orthorhombic USeI in Pmmn, no. 59 / r2SCAN+rVV10 / band center ε_5p − E_VBM of occupied I states -3.36 eV
monoclinic NaTl2CrBr6 in P21/c, no. 14 / r2SCAN+U+rVV10 / band center ε_4p − E_VBM of occupied Br states -1.88 eV
orthorhombic ZrGeTeSe3 in Cmc21, no. 36 / r2SCAN+rVV10 / band center ε_5s − E_VBM of occupied Te states -10.99 eV / number of electrons in occupied 5p states per Te atom 4.0 / band center ε_5p − E_VBM of occupied Te states -2.82 eV / number of electrons in occupied 4p states per Se atom 4.4 / band center ε_4p − E_VBM of occupied Se states -3.10 eV
rhombohedral TlAgFe2Cl8 in R-3, no. 148 / r2SCAN+U+rVV10 / band center ε_3d − E_VBM of occupied Fe states -5.85 eV / number of electrons in occupied 3p states per Cl atom 5.5 / band center ε_3p − E_VBM of occupied Cl states -2.33 eV
orthorhombic K2Pd3US6 in Fmmm, no. 69 / r²SCAN / band center ε_5f − E_VBM of occupied U states -0.96 eV / number of electrons in occupied 3p states per S atom 4.6 / band center ε_3p − E_VBM of occupied S states -3.36 eV
orthorhombic Na3CaEu2BiSb2 in Amm2, no. 38 / r2SCAN+rVV10 / band center ε_6p − E_VBM of occupied Bi states -2.11 eV / number of electrons in occupied 5s states per Sb atom 1.6 / band center ε_5s − E_VBM of occupied Sb states -9.07 eV / number of electrons in occupied 5p states per Sb atom 4.4 / band center ε_5p − E_VBM of occupied Sb states -2.18 eV
monoclinic CsNaLaCl5 in C2/c, no. 15 / r2SCAN+rVV10 / band center ε_3p − E_VBM of occupied Cl states -0.79 eV
Rb3AsSe4 in Pnma / r2SCAN+rVV10 / band center ε_4p − E_VBM of occupied Se states -1.29 eV
orthorhombic MgSnAsP in I212121, no. 24 / r2SCAN+rVV10 / band center ε_4p − E_VBM of occupied As states -1.97 eV / number of electrons in occupied 3p states per P atom 4.2 / band center ε_3p − E_VBM of occupied P states -2.16 eV
orthorhombic K2NaAlSb2 in Ibam, no. 72 / r2SCAN+rVV10 / band center ε_5p − E_VBM of occupied Sb states -1.36 eV
CePtCl6 in C2/m / r2SCAN+rVV10 / band center ε_3p − E_VBM of occupied Cl states -2.72 eV
Ba2CeGaS5 in Cmc21 / r2SCAN+rVV10 / band center ε_4s − E_VBM of occupied Ga states -8.78 eV / number of electrons in occupied 4p states per Ga atom 1.7 / number of electrons in occupied 3p states per S atom 4.9 / band center ε_3p − E_VBM of occupied S states -3.16 eV